| Formula | Symmetry | Method | Remark | ΔH_mix relative to PbS (Fm-3m) and ZnS (Fm-3m) [meV/atom] |
|---|---|---|---|---|
| zinc lead sulfide (ZnPb₃S₄) | Pm-3m, No. 221 | DFT-PBEsol | doubtful: the cell and its end members may not have kept one structure | 136.2 |
| zinc lead sulfide (Zn₃PbS₄) | Pm-3m, No. 221 | SevenNet-l3i5 (machine-learned potential) | doubtful: the cell and its end members may not have kept one structure | 146.6 |
| ZnPbS2 | P4/mmm | DFT-HSE06 | doubtful: it includes the strain energy of another functional's geometry | 225.4 |